With DFT (PBEsol), we obtain for the (110) face of Sc2Pd2Ge (space group C2/c) (9.5 Å thick film) a work function of 3.1 eV. With DFT (PBEsol), we obtain for the (11-20) face of VMo2CrN4 (space group P-6m2) (4.1 Å thick film) a work function of 4.1 eV. With r2SCAN+SOC, we obtain for a neutral Rh vacancy (5-fold site) in LaRh2P2 (space group I4/mmm) (30-atom cell) a density of states within about 0.4 eV of the Fermi energy of 0.408 states/eV per atom. With WC, we obtain for Fe6PtPdNi4 (space group P4mm) a density of states within about 0.4 eV of the Fermi energy of 0.812 states/eV per atom, a spin polarization near the Fermi level of -40.94 % and a maximum spin magnetic moment on a single atom of 2.723 μB. With AM05, we obtain for ordered Cu6In0.5Ga0.5Sn (space group P-6m2) (remark: doubtful: it includes the strain energy of another functional's geometry) a formation enthalpy of 0.0 eV per atom. Calculations on a neutral Sr vacancy in Ba8Sr2Ca (space group P-1) (33-atom supercell) with HISS yield a density of states within about 0.4 eV of the Fermi energy of 1.323 states/eV per atom. With r2SCAN meta-GGA, we obtain for Ga substituting for Si (next to 3 Ge, 3 Mo, 2 Si and 1 Ta) in TaMo3Ge4Si4 (space group Pm) (25% Ga-doped) a density of states within about 0.4 eV of the Fermi energy of 0.369 states/eV per atom. With HSE06 hybrid DFT, we obtain for the (110) surface of MgIr2In (space group Fm-3m) (6.7 Å film) a density of states within about 0.2 eV of the Fermi energy of 0.288 states/eV per atom.